First-principles data

Formula & Space group & System & Method & Bulk modulus B [GPa] \\
\hline
Se$_{11}$Y$_6$ & Pm & - & r2SCAN & 73 \\
AuCu3-type GdSn$_3$ & - & - & r2SCAN & 62 \\
Al$_3$F$_{13}$K$_2$Tl$_2$ & P2$_1$/c & - & r²SCAN+rVV10 & 45 \\
CsAlTi2O6 & P-1 & - & r²SCAN+rVV10 & 87 \\
CsF$_3$Nb & Pm$\bar{3}$m & - & r2SCAN & 69 \\
AuK$_2$RbSi$_4$ & P$\bar{4}$m2 & - & r²SCAN+rVV10 & 24 \\
HfNi$_2$P$_2$Zr & P$\bar{3}$m1 & - & r2SCAN & 191 \\
manganese carbodiimide & R$\bar{3}$m & - & r2SCAN & 103 \\
CuMn$_2$NaO$_6$ & P6$_3$/mcm & - & r²SCAN+rVV10 & 75 \\
YbMgSi & P-62m & - & r2SCAN & 59 \\
Au$_2$Nb & P6/mmm & - & r2SCAN & 197 \\
FeO$_6$Pa$_2$ & P4$_2$/mnm & - & r²SCAN+U & 144 \\
O$_3$YbZr & R$\bar{3}$ & - & r2SCAN & 147 \\
K2PtCl6-type rubidium hafnium chloride & - & - & r2SCAN & 14 \\
BO$_8$PPb$_4$ & P2$_1$/c & - & r²SCAN+rVV10 & 58 \\
CaH$_2$HfO$_4$ & P2$_1$/c & - & r²SCAN+rVV10 & 133 \\
Ru$_2$Si$_2$Sr & I4/mmm & - & r2SCAN & 78 \\
CsCuTe$_3$U & Cmcm & - & r²SCAN+rVV10 & 26 \\
B2 InY & - & - & PBE & 57 \\
ScZr$_3$ & P6$_3$/mmc & - & r2SCAN & 85 \\
CaGe$_2$Ir$_2$ & I4/mmm & - & r2SCAN & 131 \\
C$_4$Ta$_3$W$_2$ & P$\bar{3}$m1 & - & r2SCAN & 334 \\
TlGdS2 & R-3m & - & r²SCAN+rVV10 & 51 \\
NaVWO6 & Cm & - & r²SCAN+rVV10 & 70 \\
α-ditungsten carbide & P$\bar{3}$m1 & - & r2SCAN & 333 \\
CdGeLi$_2$ & Fm$\bar{3}$m & - & r2SCAN & 45 \\
ordered PtHg$_{0.5}$Zn$_{0.5}$ & P4/mmm & - & r2SCAN & 175 \\
GdIr & Cmcm & - & r2SCAN & 107 \\
CsFeMo2O8 & P-3 & - & r²SCAN+U & 15 \\
BeLiN & Pnma & - & r²SCAN+rVV10 & 105 \\
chalcopyrite-type BeP$_2$Si & - & - & PBE & 94 \\
cobalt oxide hydroxide & Cmc2$_1$ & treated as non-magnetic & r²SCAN+U & 119 \\